Calculated properties

| formula | space group | system | functional | remark | result |
|---|---|---|---|---|---|
| rutile titanium dioxide | - | substitutional Ni impurity at the Ti site, total spin moment of 1 μB in the -1 charge state and 2 μB in the -2 charge state | DD-r²SCAN | depends on the cell's size | configuration coordinate displacement ΔQ for the -1/-2 transition 2.37 amu^½ Å; max. atomic displacement, -1/-2 0.14 angstrom |
| amorphous In-Ga-O with In:Ga = 2:1 | - | O atom (bonded to 3 Ga; 2.70 Å from the defect) at an O vacancy holding one H (charge +1; as H on metal; the missing O was bonded to 2 In and 2 Ga; nearest metals Ga at 1.8 Å, Ga at 2.6 Å, In at 2.7 Å, Ga at 3.5 Å and Ga at 3.5 Å) | LAK on r²SCAN geometries | such values missed their lab check; a learned potential made the glass; includes a lasting rearrangement of the glass | C_Q(¹⁷O) 4.78 MHz |
| bixbyite scandium oxide | - | substitutional Mg impurity at the Sc site, Sc site, CN = 6 (O), d_avg = 2.12 Å, M = 2 μB (q = +1), 1 μB (q = 0) | HISS | the same atoms are lower as another defect; the host itself traps this carrier about as well; this method missed its lab check | (+1/0) thermodynamic transition level above the valence band edge 1.02 eV; donor ionization energy (+1/0) 5.63 eV |
| hydroxylated α-cristobalite SiO2(101) with 4.9 single silanols per nm² | - | reaction O-H* + Cr(acac)3 → O-Cr(acac)2* + Hacac (first ligand exchange), lateral cell area of 1.63 nm² | ωB97M-V//r²SCAN+rVV10 | r2SCAN+rVV10 missed its lab check on barriers; the path ends above the lowest product, and the step's own rise may be far lower; the saddle may be that of another motion | energetic span δE, max(Ej − Ei) with state j after state i, desorption included 1.66 eV |
| cubic strontium titanate | - | substitutional Ca impurity at the Ti site | DD-RSH-CAM | a further charge may be stable | highest thermodynamically stable charge state 0.00 e; lower limit of the stable charge states -2 e |
| hydroxylated monoclinic HfO2(001), with 7.6 bridging OH per nm², then modified (OH replaced by Cl: 1.9 per nm²) | - | recoil ejection of HfCl from the surface, 1.06 nm² cell, 0 K, initial velocity along the outward normal given to the whole HfCl unit, which is anchored by 5 Hf-O bonds and whose Hf sits 2.25 Å below the top atom | r²SCAN molecular dynamics | not checked against measurements | outward translational energy of desorbed HfClO(OH) (estimated, 22.53 eV recoil) 5.89 eV; outward translational energy of desorbed HfClO(OH) (estimated, 29.08 eV recoil) 13.64 eV |
| amorphous mixed oxide of indium, gallium and zinc in the atomic proportions 4:1:1 | - | nearest metal to an H on metal at interstitial H (charge -1) | LAK ΔSCF on r²SCAN geometries | not checked against measurements; a learned potential made the glass; some sites aren't minima in HSE06; some sites include a lasting rearrangement of the glass; most sites probably have a lower form | 1-standard-deviation spread of the In 3d XPS chemical shift over the 15 sites at which that atom is indium 0.19 eV |
| aqueous conversion of [Fe(C2H5O7P2)(H2O)4]⁻ (octahedral, quintet, ligand bound by 2 phosphoryl O, protonated at alcohol O and phosphoryl O) to [Fe(C2H5O7P2)(H2O)5]⁻ (octahedral, quintet, ligand bound by 1 phosphoryl O, protonated at alcohol O and phosphoryl O) | - | balanced by liquid water; ligand, in any protonation state: 1-hydroxyethane-1,1-diphosphonate | ωB97M-V/SMD//B3LYP-D4 with 12 explicit outer waters and a learned potential's vibrations | not checked against measurements; unsure by about 10 kJ/mol | standard Gibbs energy change (ΔG°, 25 °C) 8.0 kJ/mol |
| reaction IrF6* → IrF5* + F* on Si-terminated IrSi(011) (axes b < a < c) precovered with 3.8 N(CH3)2 per nm² | - | lateral cell area: 1.57 nm² | harmonic transition-state theory on RPBE//rev-vdW-DF2 | the layer rearranges into a higher form than its reference, and a lower one may exist; may be too fast, as any rise to the separated fragments isn't counted | log10(kf/s⁻¹) at 200 °C 4.4; log10(kf/s⁻¹) at 300 °C 5.8; log10(kf/s⁻¹) at 400 °C 6.8 |
| Rh | Fm-3m | cleavage through a sheet of Hf on Rh sites in the (111) plane, 4.0 Hf per nm² or 1 per 4 primitive cells of the plane, neutral cell, cut between atomic planes 2.19 Å apart | DFT (r2SCAN) | r2SCAN probably overstates the clean faces' magnetism | maximum local magnetic moment at a rigid opening of 2.2 Å 0.51 μ_B; maximum local magnetic moment at large rigid separation 0.50 μ_B |
| bare cubic TaN(100), distorted | - | Cl atom (bonded to 2 Ta of the surface) of reacted SiCl2 (split into ClSi (on N and Ta) and Cl (on Ta)), coverage 0.65 per nm² | PBEsol ΔSCF on r²SCAN+rVV10 geometries | its lab check passed, but had no case like this; the thin slab distorts; the surface is metastable, as it has a lower form; includes a rearrangement of the slab; the slab is probably too thin, so it may be 0.4 eV off; other products may be lower | BE(Cl 2p3/2) relative to the Fermi edge with single-line experimental calibration 199.09 eV |
| 4H-SiC(000-1) with a full H monolayer on the surface C atoms, after 1.0 nm⁻² of the H have been replaced by Cl | - | reaction H(surface) + HCl(g) → Cl(surface) + H2(g), A = 0.98 nm² per surface cell | HSE06//r²SCAN+rVV10 | r2SCAN+rVV10 missed its lab check on metals; on the hexagonally stacked one of this polytype's two terraces | coverage-averaged reaction energy, 0 → this coverage 0.94 eV |
| near-interface Ga vacancy in a pseudomorphic Al0.25Ga0.75N/GaN(0001) heterostructure | - | 4.2 Å into the Al0.25Ga0.75N from interface 1, the Ga face, (0001), of GaN against Al0.25Ga0.75N, at a site bonded to 4 N, Fermi level at the VBM of GaN, against α-Ga | HISS | one site in one model; a hybrid's energy for a metal is a doubtful reference; not checked against measurements | E_form(q = 0) 8.12 eV; E_form(q = -1) 9.80 eV; E_form(q = -2) 12.00 eV; E_form(q = -3) 14.67 eV |
| vacancy-compensated Nd-doped Pca2₁ ZrO2, Nd on 6.25% of cation sites and vacancies on 1.56% of O sites | - | (001) film with εxx = εyy = +2% in the film plane, one Zr30Nd2O63 SQS supercell, homogeneous reversal via space group Pbcm, O atoms traversing the cation planes | DFT (r2SCAN) | the same calculation in r2SCAN+rVV10 missed its lab check; real films switch at far lower fields | ideal coercive field from the steepest point of the switching energy profile, forward 14.9 MV/cm; intrinsic coercive field from the maximum slope of the switching path, backward 14.6 MV/cm |
| OH/NH-terminated β-Si3N4(0001) (6.0 OH/nm², 6.0 NH/nm²) | - | etch step (*N)2(*NH)SiF + HF(g) + NH3(g) → (*N)(*NH)SiF2 + *NH + NH3(g) (HF breaking the Si-N back bond (to *N), with NH3 as the proton's relay), 1.50 nm² slab model | r²SCAN+rVV10 | this method missed its lab check on barriers; a proton is already shared or passed in the adsorbed state; the surface is metastable, as it has a lower form | activation energy from the adsorbed state 1.15 eV |
| Cl-Si(100) surface (2×1, 1 Cl on each dimer atom) | - | etch step (*Si)2(*SiCl)SiCl + CF3(g) → (*Si)(*SiCl)SiCl(CF3) + *Si• (CF3• breaking the Si-Si back bond), 1.18 nm² slab model | rev-vdW-DF2//r²SCAN+rVV10 | not checked against measurements | E_ads of the reactant (negative if bound) -0.12 eV; product energy relative to the separated reactants -0.22 eV |
| aqueous [La(C4H3O6)(H2O)6] | - | tricapped trigonal prismatic, singlet, ligand bound by 1 alcohol O, 1 alcohol OH and 1 carboxyl O, protonated at coordinated alcohol O; ligand, in any protonation state: L-tartrate | B3LYP-D4/C-PCM with no outer waters | - | O–H distance for the bond involving the most positive hydrogen atom 0.970 angstrom; zero point energy EZP 577.1 kJ/mol; number of atoms coordinated to La 9 |
| shorted MIM capacitor with a monoclinic (P21/c) Hf0.5Zr0.5O2(001) dielectric and Rh(110) electrodes | - | 8 cation planes thick, ordered alloy, clamped to the polar phase's lattice, twofold axis a along the polar phase's long axis, fcc Rh strained to fit the film, abrupt single-domain model, at the wider of its two interfaces | r²SCAN+rVV10 | not checked against measurements | Zr(film)–Rh(electrode) contacts per unit interface area 7.6 per nm²; length of the shortest contact between zirconium in the film and rhodium in the electrode 3.06 angstrom; mean contact distance between the film's zirconium and the electrode's rhodium atoms 3.24 angstrom |
| a Ge vacancy near the interface of SiO2 on Si0.75Ge0.25(110) strained to Si | - | 8.7 Å into the Si0.75Ge0.25 from interface 1, at a site bonded to 2 Ge + 2 Si | hybrid DFT (HSE06) | one site in one model | net spin magnetic moment in charge state -3 1 μ_B; shortest Si–Ge separation across the vacancy, charge state -3 3.10 angstrom; largest Hirshfeld atomic magnetic moment, on Si, in charge state -3 0.28 μ_B |
| amorphous In-Ga-O with In:Ga = 1:1 | - | Ga atom (bonded to 4 O; 3.65 Å from the defect) at interstitial H (charge +1; as a hydroxyl; nearest metals Ga at 2.5 Å, In at 2.6 Å, Ga at 2.6 Å, Ga at 2.7 Å and In at 2.8 Å) | DFT (r2SCAN) | such values missed their lab check; a learned potential made the glass; includes a lasting rearrangement of the glass | ⁷¹Ga C_Q -8.2 MHz; electric-field-gradient (EFG) asymmetry η 0.48 |
| rutile tin dioxide | #136 | substitutional In impurity at the Sn site complexed with a substitutional In impurity at the Sn site, energetically preferred configuration in each charge state | hybrid DFT (HSE06) | the supercell may bias an open shell's anisotropy; not checked against measurements | lowest eigenvalue of the elastic dipole tensor in charge state 0 (positive for lattice expansion) 2.7 eV; intermediate eigenvalue of the elastic dipole tensor in charge state 0 (positive for lattice expansion) 16.7 eV; maximum eigenvalue of the elastic dipole tensor Pij for q = 0 (positive = expansive) 23.4 eV |
| hydroxylated α-Al2O3(0001) substrate with 5.1 × 10¹⁴ terminal and 5.1 × 10¹⁴ bridging OH groups per cm² | - | C atom (in C9H24HfN3; bonded to 3 H and N; one of 3 alike) of the adsorbed product of the step O-H* + Hf(NEtMe)4 → O-Hf(NEtMe)3* + HNEtMe, adsorbate coverage of 0.73 per nm² | r²SCAN ΔSCF on r²SCAN+rVV10 geometries | not checked against measurements; the product may have lower forms | C 1s binding-energy shift relative to gas-phase Hf(NEtMe)4 (C bonded to 3 H and N), averaged over 4 atoms of this kind -0.43 eV; ΔBE_initial(C 1s) vs. C bonded to 3 H and N in gas-phase Hf(NEtMe)4, 4-atom mean 0.06 eV; ΔBE_final(C 1s) vs. gas-phase TEMAHf, C with 3 H and N neighbours, mean over 4 such atoms -0.49 eV |
| wurtzite-phase Al0.67Sc0.33N (0001) layer between two grounded Ti-terminated TiN (111) contacts | - | 8 cation planes thick, ordered alloy with zigzag chains of the rarer cation, rock-salt TiN strained to fit the film, abrupt single-domain model, polarized from bottom to top, with one N vacancy in the layer of cation plane 5 from the bottom, one per 55 Å², neutral cell | RPBE on r²SCAN+rVV10 geometries | not checked against measurements; the electrode is strained by up to 5.6% | ΔE_vac (ref. N2, 0 K, uncorrected) 3.84 eV |
| excess chlorine atom in a-Ta4N | - | mean of the supercells, without zero-point correction | PBEsol on rescaled r²SCAN geometries | not checked against measurements; a most stable site has a host atom moved to another place, and a lower one may have been missed; a learned potential made the glass | solution energy per atom at the most stable site relative to Cl2 gas -0.55 eV |
| TiB2 (titanium diboride) | #191 | one C atom captured by the B monovacancy, nearest neighbors of C: 3 B | DFT (r2SCAN) | - | C LVM energy (lowest of 3 modes, fixed host) 62 meV; intermediate ħω of the three localized C modes in a rigid host lattice 82 meV; highest of the three localised-mode energies of carbon (frozen host) 82 meV |
| bare MgO(100) | - | one impact of a neutral 50 eV Ar atom, incident along the normal, aimed at a point 0.1 Å from the highest Mg atom, on a line that passes 0.10 Å from Mg at the top and 0.09 Å from O 2.1 Å below the top, slab at 0 K | r²SCAN molecular dynamics | not checked against measurements; one trajectory, not a mean | N_broken (slab bonds, final) 0.00 |
| N5Ta4 | #87 | Bi hopping between interstitial positions | DFT (r2SCAN) | - | Bader charge on Bi in the most stable configuration 1.72 e; local magnetic moment on Bi in the most stable configuration 0 μ_B; relaxation volume in the lowest-energy state 21.7 Å^3; shortest Bi-N distance in the lowest-energy state 2.14 angstrom |
| aqueous oxidation of the Ge-Ge bond of GeH3-GeH3 (a cluster model of germanium) by H2O2 with NH3 | - | one-step oxidation by 1 molar preassociated etchant with 3 added explicit waters | B3LYP-D4/C-PCM | this method missed its lab check; ωB97M-V's barriers for Ge and SiGe are far above those from measured etch rates | Gibbs free energy at 25 °C of the upper point relative to the lower point (points taken from the ωB97M-V barrier) 132.1 kJ/mol |
| silicon vacancy close to the interface between a SiO2 overlayer and 4H-SiC(1-100) | - | 1.9 Å into the 4H-SiC from interface 1, at a site bonded to 4 C, Fermi level at the VBM of 4H-SiC, against Si | hybrid DFT (HSE06) | one site in one model; the defect moves or rebonds away from this site; a broken-symmetry spin state; not checked against measurements | E_form(q = 0) 6.69 eV |
| reaction Pt(CH3)2(cod)(g) + 45/2 O3(g) → Pt(s) + 10 CO2(g) + 13/2 H2(g) + 45/2 O2(g) + 5/2 H2O(g) | - | cod: 1,5-cyclooctadiene | r²SCAN+rVV10//rev-vdW-DF2 | this method missed its lab check, putting depositions too far uphill | reaction energy (electronic) -84.29 eV; free energy change of the reaction at 200 °C, 1 bar of each gas -96.94 eV; free energy change of the reaction at 300 °C, 1 bar of each gas -99.42 eV; free energy change of the reaction at 400 °C, 1 bar of each gas -101.86 eV |
| amorphous mixed oxide of indium, gallium and zinc in the atomic proportions 10:1:1 | - | O atom (bonded to 4 In; to 3 In without the defect; 3.98 Å from the defect) at an O vacancy with one H 3.6 Å away (charge -1; as H on metal; the missing O was bonded to 3 In and 1 Zn; the metals nearest to the vacant site are In at 1.7 Å, In at 2.0 Å, In at 2.3 Å, In at 3.5 Å and In at 3.9 Å) | DFT (r2SCAN) | such values missed their lab check; a learned potential made the glass; it may ionize in a larger cell; metals trap two of the electrons, and in HSE06 such forms are almost never as stable as charge +1 | C_Q(¹⁷O) 2.31 MHz; electric-field-gradient (EFG) asymmetry η 0.63 |
| thermal AB-cycle ALD of CoSi2 (A = Co2(CO)8, B = SiH3N(CH3)2) on Si-terminated CoSi2(111) | - | doses: 10 Pa for 2 s then 100 Pa for 10 s, with 5 s purges | a mean-field microkinetic model on r²SCAN+rVV10//rev-vdW-DF2 (worse than guessing on published processes) | this model missed its lab check; growth from the precursor alone may be false; the model has no sink for the precursor's carbon, so any that stays limits growth; saturation is unsure, as dense layers rebuild the surface; self-limited growth, with solid C favoured | net Co gain per ALD cycle at a substrate temperature of 200 °C 1.4 atoms/nm²; net Si gain per ALD cycle at a substrate temperature of 200 °C 2.7 atoms/nm² |